DFT results

Experiment gives K (Im-3m) a bulk modulus of 3.33 GPa (cubic, 298 K). AM05 gives bcc K a bulk elastic modulus of 3 GPa.
In the lab, GeTe (R3m) shows a bulk modulus of 49.9 GPa. revTPSS, Reuss's bound, as under hydrostatic pressure gives rhombohedral GeTe a bulk elastic modulus of 35 GPa.
DFT-r2SCAN predicts that VFeSb (space group P-3m1) has a bulk elastic modulus of 100 GPa.
DFT-r2SCAN gives Ce2H4Se (space group R-3m) a bulk elastic modulus of 72 GPa.
In the lab, Na (Im-3m) shows a bulk modulus of 6.4 GPa (bcc). MS2 predicts that body-centered cubic Na has a bulk elastic modulus of 8 GPa.
When MgCu2 (Fd-3m) is measured, the bulk modulus is 87.99 GPa (298 K, adiabatic). DFT-PBEsol predicts that MgCu2 (space group Fd-3m) has a bulk elastic modulus of 105 GPa.
DFT-r2SCAN predicts that Ti2MnFe (space group P4/mmm) has a bulk elastic modulus of 55 GPa.
DFT-r2SCAN predicts that CaHf2Ir3 (space group P4/mmm) has a bulk elastic modulus of 141 GPa.